First-principles data

Formula; Symmetry; Case; experimental value; Theory; Remark; Result
IrPtO4; P-3m1; -0.8% biaxial strain in the (0001) plane; -; DFT-LDA; -; density of states within about 0.2 eV of the Fermi level 0.437 states/eV per atom
niobium carbide; P-6m2, #187; lattice fixed to that of NbN; -; GGA-PBE; -; "density of states within about 0.2 eV of the Fermi level 0.739 states/eV per atom; mean Fermi velocity 4.014 10⁵ m/s"
GaB2N2As; P3m1, #156; under an applied pressure of 2.5 GPa; -; GGA-PBEsol; -; density of states within about 0.2 eV of the Fermi level 0.056 states/eV per atom
Ti4AlSiC2; Pm, #6; under an applied pressure of 10 GPa; -; r²SCAN; -; density of states within about 0.2 eV of the Fermi level 0.368 states/eV per atom
hcp Au; P63/mmc; -; -; GGA-PBEsol; -; "density of states within about 0.2 eV of the Fermi level 0.303 states/eV per atom; mean Fermi velocity 12.68 10⁵ m/s"
L10 NiFe; P4/mmm, #123; uniaxially strained by +1.5% along [001], zero transverse strain; unstrained Fe0.5Ni0.5 (alloy, Fm-3m): ordered moment 2.54 μB (single crystal, for Fe, 300 K, disordered, neutron scattering); r²SCAN; -; "density of states within about 0.2 eV of the Fermi level 0.625 states/eV per atom; mean Fermi velocity 4.953 10⁵ m/s; spin polarisation near the Fermi level -52.44 %; largest spin moment on one atom 2.950 μB"
Ga2PbGeI2; -; sheet; -; GGA-PBEsol; -; density of states within about 0.2 eV of the Fermi level 0.532 states/eV per atom
SnSi4Ge5; R3m, #160; (0001) biaxial strain, ε = -3%; -; GFN1-xTB (tight binding); -; density of states within about 0.2 eV of the Fermi level 0.112 states/eV per atom
Mn3Sb; Pm-3m; -; -; GGA-PBE; doubtful; "density of states within about 0.2 eV of the Fermi level 0.377 states/eV per atom; mean Fermi velocity 2.375 10⁵ m/s; spin polarisation near the Fermi level -15.60 %"
Zr2RuNiSi2; R-3m, #166; -; -; DFT-LDA; -; density of states within about 0.2 eV of the Fermi level 0.387 states/eV per atom
Li4SnSiP4; Amm2; -; -; GGA-PBEsol; -; density of states within about 0.2 eV of the Fermi level 0.222 states/eV per atom
Hf3ZrC3O; Pmmm; -; -; rSCAN; -; density of states within about 0.2 eV of the Fermi level 0.184 states/eV per atom
titanium dichloride; P-3m1, #164; under an applied pressure of 1 GPa; -; optB88-vdW; -; density of states within about 0.2 eV of the Fermi level 0.679 states/eV per atom
Ag2PdSn; Pm, #6; (001) biaxial strain, ε = +1%; -; GGA-PBE; -; "density of states within about 0.2 eV of the Fermi level 0.400 states/eV per atom; energy relative to the unstrained cell 1.354 meV/atom; mean in-plane stress, positive in tension 1.179 GPa"
LaPt3Ga2; P6/mmm, #191; (0001) biaxial strain, ε = +1%; -; GGA-PBEsol; -; "density of states within about 0.2 eV of the Fermi level 0.349 states/eV per atom; energy relative to the unstrained cell 3.205 meV/atom; mean in-plane stress, positive in tension 2.845 GPa"
B2NAs; R3m; -; -; DFT-LDA; -; density of states within about 0.2 eV of the Fermi level 0.041 states/eV per atom
Hg2Ga2SSe3; -; two-dimensional (2D) nanosheet; -; GGA-PBEsol; -; density of states within about 0.2 eV of the Fermi level 0.535 states/eV per atom
ScTaCd2As2; F222; -; -; r²SCAN; -; density of states within about 0.2 eV of the Fermi level 0.711 states/eV per atom
Ga4NAs3; R3m, #160; -; -; GGA-PBEsol; -; density of states within about 0.2 eV of the Fermi level 0.080 states/eV per atom
ScNbSe4; P-6m2, #187; (0001) biaxial strain, ε = +2.4%; -; PBE+D3(BJ); -; "density of states within about 0.2 eV of the Fermi level 1.173 states/eV per atom; mean in-plane stress, positive in tension 2.060 GPa"
B2 CoAl; Pm-3m; -; -; r²SCAN; -; "density of states within about 0.2 eV of the Fermi level 0.346 states/eV per atom; mean Fermi velocity 2.979 10⁵ m/s; Drude plasma energy (mean over directions) 3.842 eV; resistivity times mean free path, ρλ (mean over directions) 19.25 10⁻¹⁶ Ω m²"
InZnAs; F-43m, #216; lattice fixed to that of LiZnAs; -; GGA-PBEsol; -; "density of states within about 0.2 eV of the Fermi level 0.265 states/eV per atom; mean Fermi velocity 11.22 10⁵ m/s"
MAX-phase Mo2GaC; -; (0001) biaxial strain, ε = -2.4%; -; r²SCAN+rVV10; -; density of states within about 0.2 eV of the Fermi level 0.520 states/eV per atom
IrPd3Si4; Pm; +1.5% uniaxial strain along [001]; -; GGA-PBE; -; "density of states within about 0.2 eV of the Fermi level 0.244 states/eV per atom; energy relative to the unstrained cell 1.554 meV/atom; uniaxial stress, positive in tension 2.215 GPa"
AuGaTe2; R-3m, #166; under an applied pressure of 1 GPa; -; GGA-PBE; -; "density of states within about 0.2 eV of the Fermi level 0.514 states/eV per atom; mean Fermi velocity 8.285 10⁵ m/s"
TiSSe; P-6m2, #187; -; -; SCAN; doubtful; density of states within about 0.2 eV of the Fermi level 0.230 states/eV per atom
Ta3Ru3P2; Pm; -; -; GGA-PBE; -; density of states within about 0.2 eV of the Fermi level 0.411 states/eV per atom
PdSi; Pm-3m; at 1.5 GPa; -; GGA-PBEsol; -; "density of states within about 0.2 eV of the Fermi level 0.331 states/eV per atom; mean Fermi velocity 9.430 10⁵ m/s; enthalpy relative to the Pnma structure 256.3 meV/atom"
V2HfTa2C5; Immm, #71; -; -; GGA-PBE; doubtful: the k-mesh, or the interpolation on it, may be too coarse; density of states within about 0.2 eV of the Fermi level 0.374 states/eV per atom
CuZr; Pm-3m, #221; -; -; GGA-PBE; -; density of states within about 0.2 eV of the Fermi level 1.374 states/eV per atom
dinickel germanide; P63/mmc, #194; uniaxially strained by +3% along [0001], zero transverse strain; -; r²SCAN; -; density of states within about 0.2 eV of the Fermi level 0.599 states/eV per atom
Th3Ge2; P4/mbm, #127; (001) biaxial strain, ε = -0.75%; -; r²SCAN; -; "density of states within about 0.2 eV of the Fermi level 0.832 states/eV per atom; energy relative to the unstrained cell 1.272 meV/atom; mean in-plane stress, positive in tension -1.082 GPa"